Computed values

strontium titanium ruthenium oxide Sr2TiRuO6 (I4/m, #87), at p = 20 GPa by HSE06 => average DOS within approximately ±0.2 eV of the Fermi level 0.157 states/eV per atom, electron spin polarization in an energy window around EF -100 %, max. atomic spin moment ms 1.253 μ_B
lithium phosphide Li7P (Fm-3m, #225) by PBEsol => average DOS within approximately ±0.2 eV of the Fermi level 0.387 states/eV per atom, isotropic shear modulus μ (Hill approximation) 7.83 GPa, Hill-averaged Young's modulus 20.99 GPa, c11 22.82 GPa, c12 21.61 GPa, c44 23.25 GPa
In5Sn (C2/m) by BEEF-vdW => average DOS within approximately ±0.2 eV of the Fermi level 0.426 states/eV per atom
Pd2Al (Cmc21) by LDA => average DOS within approximately ±0.2 eV of the Fermi level 0.324 states/eV per atom
Ti3Al intermetallic (Pm-3m, #221), lattice fixed to that of Ti3In by WC => average DOS within approximately ±0.2 eV of the Fermi level 1.141 states/eV per atom
FeNi3Al4 intermetallic (P4/mmm, #123), (100) biaxial strain, ε = -1.2% by PBEsol => average DOS within approximately ±0.2 eV of the Fermi level 0.613 states/eV per atom, energy difference ΔE with respect to the unstrained lattice 2.577 meV atom⁻¹, average in-plane stress (tensile positive) -2.627 GPa
TiIrAs (P-62m) by MS-PBEl => average DOS within approximately ±0.2 eV of the Fermi level 0.719 states/eV per atom
orthorhombic Cu2GeSe3 by WC => average DOS within approximately ±0.2 eV of the Fermi level 0.180 states/eV per atom
titanium carbide Ti2C (P-3m1, #164) by optB88-vdW => average DOS within approximately ±0.2 eV of the Fermi level 0.787 states/eV per atom
Sc3Au2Zn3 intermetallic (P-62m, #189) by TM => average DOS within approximately ±0.2 eV of the Fermi level 0.765 states/eV per atom
beta-MoB (Cmcm, #63), (001) biaxial strain, ε = -1.6% by PBEsol => average DOS within approximately ±0.2 eV of the Fermi level 0.421 states/eV per atom, average band velocity magnitude at EF 6.131 10⁵ m/s, energy difference ΔE with respect to the unstrained lattice 10.46 meV atom⁻¹, average in-plane stress (tensile positive) -10.59 GPa
Cd3Sn2SeTe4 (I4mm, #107), lattice fixed to that of Pb3Sn2SeTe4 by TASK (remark: doubtful: a control may not isolate what it is meant to, or may not be quite as described) => average DOS within approximately ±0.2 eV of the Fermi level 0.093 states/eV per atom
1T-TaSe2 (P-3m1, #164), [11-20] axis strained by +1.6%, remaining dimensions unchanged by LDA (VWN) => average DOS within approximately ±0.2 eV of the Fermi level 0.565 states/eV per atom, average band velocity magnitude at EF 4.856 10⁵ m/s
RhAs (P63/mmc) by PBEsol => average DOS within approximately ±0.2 eV of the Fermi level 0.582 states/eV per atom, average band velocity magnitude at EF 5.921 10⁵ m/s
Sc2GeTe (R3m, #160) by PBEsol => average DOS within approximately ±0.2 eV of the Fermi level 0.299 states/eV per atom, average band velocity magnitude at EF 4.106 10⁵ m/s, isotropic shear modulus μ (Hill approximation) 35.47 GPa, Hill-averaged Young's modulus 91.55 GPa, c11 111.6 GPa, c12 46.85 GPa
TiIrPtAu (Pmmm) by HSE06 => average DOS within approximately ±0.2 eV of the Fermi level 0.163 states/eV per atom, average band velocity magnitude at EF 5.119 10⁵ m/s
NbSiC2 (P6_3mc, #186) by BEEF-vdW => average DOS within approximately ±0.2 eV of the Fermi level 0.465 states/eV per atom
In3NAs2 (P3m1, #156) by PBEsol => average DOS within approximately ±0.2 eV of the Fermi level 0.134 states/eV per atom
Cu3Au-type TaIr3, at p = 2 GPa by HISS => average DOS within approximately ±0.2 eV of the Fermi level 0.188 states/eV per atom, average band velocity magnitude at EF 8.847 10⁵ m/s
TiPtCu2 intermetallic (Cmcm, #63) by SOGGA11 => average DOS within approximately ±0.2 eV of the Fermi level 1.024 states/eV per atom
niobium germanide Nb7Ge (Pm-3, #200) by PBEsol => average DOS within approximately ±0.2 eV of the Fermi level 0.877 states/eV per atom, isotropic shear modulus μ (Hill approximation) 71.23 GPa, Hill-averaged Young's modulus 189.3 GPa, c11 283.3 GPa, c12 134.6 GPa, c44 69.22 GPa
ordered LaAgSb0.5P0.5 (P-6m2, #187) by r2SCAN => average DOS within approximately ±0.2 eV of the Fermi level 0.883 states/eV per atom, ħω_p (directional average) 3.118 eV, in-plane Drude plasma frequency 3.407 eV, ħω_p,c 2.438 eV, mean ρ0 × λ over crystal directions 16.36 10⁻¹⁶ Ω m², ρ0λ within the basal plane 14.56 10⁻¹⁶ Ω m²
TiIrCoIn intermetallic (F-43m, #216) by OFR2 => average DOS within approximately ±0.2 eV of the Fermi level 0.363 states/eV per atom, average band velocity magnitude at EF 3.860 10⁵ m/s, electron spin polarization in an energy window around EF 86.54 %, max. atomic spin moment ms 1.156 μ_B
Zr2Au3 intermetallic (P4/nmm, #129) by r2SCAN => average DOS within approximately ±0.2 eV of the Fermi level 0.423 states/eV per atom